## Pt2AuZn (P4/mmm)
HSE results
formation energy per atom: -0.3 eV per atom